Rh2CoSb (I4/mmm), (100) surface, 3.9 Å film by HSE06 (remark: doubtful: it includes the strain energy of another functional's geometry) => surface energy σ 1.82 J m-2
(010) orthorhombic Ag$_3$SF$_2$ surface (Immm, No. 71), thickness t = 4.9 Å by HSE06 (remark: doubtful: it includes the strain energy of another functional's geometry) => surface energy σ 0.24 J m-2
EuFe2P2 (I4/mmm), (101) surface, 3.5 Å film by PBEsol+U+SOC (remark: doubtful: it includes the strain energy of another functional's geometry) => surface energy σ 1.86 J m-2
Ta2W5 (R-3m), (0001) surface, 6.4 Å film by MACE-MPA-0 (machine-learned potential) => surface energy σ 3.72 J m-2
V3Ru (Fm-3m), (110) surface, 6.3 Å film by HSE06 (remark: doubtful: it includes the strain energy of another functional's geometry) => surface energy σ 3.21 J m-2
(110) cubic CuZnBi surface (F$\bar{4}$3m, No. 216), thickness t = 8.7 Å by HSE06 (remark: doubtful: it includes the strain energy of another functional's geometry) => surface energy σ 0.36 J m-2
(100) tetragonal ScHfTi$_2$Sb$_2$ surface (I4mm, No. 107), thickness t = 5.9 Å by r2SCAN+SOC (remark: doubtful: it includes the strain energy of another functional's geometry) => surface energy σ 1.65 J m-2
(10$\bar{1}$0) rhombohedral Mg$_2$LaAu$_4$Zn surface (R$\bar{3}$m, No. 166), thickness t = 6.5 Å by PBEsol => surface energy σ 1.09 J m-2